First-principles data

formula	system	method	remark	result
missing O atom near the interface of amorphous HfO$_2$ with amorphous Al$_2$O$_3$	at a depth of 5.0 Å in amorphous Al$_2$O$_3$ from interface 1, 3-fold coordinated by Al	HSE	one site in one model; a metastable level; includes a wider rearrangement of the stack; a lower state of another sort isn't counted; not converged with the cell's size; an unsure charge correction; a lower structure may be missing; this method missed its lab check	E$_t$ − E$_v$ (+2/+1), a-HfO$_2$ 3.84 eV; E$_C$ − E$_t$ (+2/+1, a-HfO$_2$) 1.72 eV; E$_t$ − E$_v$ (+2/+1), a-Al$_2$O$_3$ 3.80 eV; E$_C$ − E$_t$ (+2/+1, a-Al$_2$O$_3$) 1.64 eV
O interstitial near the amorphous HfO$_2$/amorphous SiO$_2$ interface	d = 4.0 Å from interface 1 into a-SiO$_2$, bonding: 2 O (q = +2), 3 Hf (q = -2)	HSE	one site in one model; its depth differs with its charge; this method missed its lab check	E$_t$ − E$_v$ (+2/+1), a-HfO$_2$ 0.82 eV; E$_C$ − E$_t$ (+2/+1, a-HfO$_2$) 4.73 eV; E$_t$ − E$_v$ (+2/+1), a-SiO$_2$ 1.61 eV; E$_C$ − E$_t$ (+2/+1, a-SiO$_2$) 5.86 eV